Computed values

Compound  Symmetry  Method  Result
orthorhombic CrTa₂O₅N  Cmmm  r²SCAN+U  electrons per atom (filled shells, Cr 3d) 4.1; band centre from the valence band top (filled shells, Cr 3d) -2.46 eV; electrons per atom (filled shells, Ta 5d) 2.3; band centre from the valence band top (filled shells, Ta 5d) -4.56 eV; electrons per atom (filled shells, O 2p) 4.9; band centre from the valence band top (filled shells, O 2p) -3.82 eV
rhombohedral Mg₅Ni₃O₈  R3̄m  r²SCAN+U  shear modulus 125 GPa; Young's modulus 306 GPa; Poisson ratio 0.22; density 4.79 g/cm³; hydrostatic bulk modulus 183 GPa; universal anisotropy index 0.01
Hf₂AlN MAX phase  -  r2SCAN  states at the Fermi level 0.32 per eV per atom
Sr2InGa  P21/m  r2SCAN  log moment slope with log volume 0.86; hydrostatic bulk modulus 28.8 GPa
monoclinic Pu₂Ru₂CP₂  C2/m  r2SCAN  theoretical band gap 0.0 eV
triclinic Ba₂MgV₂Si₄O₁₄  P1  r²SCAN+U  volume 13 Å³/atom
monoclinic In₂SnSbTe₄  P2/m  r²SCAN+rVV10  electrons per atom (filled shells, Sb 5s) 1.9; band centre from the Fermi level (filled shells, Sb 5s) -9.13 eV; electrons per atom (filled shells, Sb 5p) 2.8; band centre from the Fermi level (filled shells, Sb 5p) -3.74 eV; electrons per atom (filled shells, Te 5s) 1.8; band centre from the Fermi level (filled shells, Te 5s) -11.57 eV
cubic PdCu₄Ag  F4̄3m  r2SCAN  elastic constant (C11) 205 GPa; elastic constant (C12) 120 GPa; elastic constant (C44) 63.3 GPa